Computed values

1. amorphous Al2O3 with 7.2 OH per 100 Å² of surface, inhibitor layer of tris(dimethylamino)(methyl)silane (bound by SiMe(NMe2)3 + H* → SiC5H15N2* + C2H7N), surface cell area 1.11 nm², 0.9 molecules nm⁻²: r2SCAN+rVV10 (remark: one patch of a glass that a learned potential made; the slab has a lower form) mean d(Si-O) of the bonds to the surface 1.60 Å, mean qB of the largest adsorbed fragment of each molecule 0.90 e, μ_cell(inhibited) − μ_cell(uninhibited), positive for the positive end outward 0.22 e Å
2. model SiOCH: methylated a-SiO2, 2.8 Si-CH3 nm⁻², 1.4 OH nm⁻², full inhibitor layer of trimethoxy(propyl)silane (bound by Si(nPr)(OMe)3 + H* → SiC5H13O2* + CH4O), surface cell area 1.45 nm², 0.7 molecules nm⁻²: r2SCAN+rVV10 (remark: another form might fill its gaps; one patch of a glass that a learned potential made; the slab may have a lower form; this layer may not form) mean d(Si-O) of the bonds to the surface 1.63 Å, mean qB of the largest adsorbed fragment of each molecule 0.86 e, μ_cell(inhibited) − μ_cell(uninhibited), positive for the positive end outward 0.14 e Å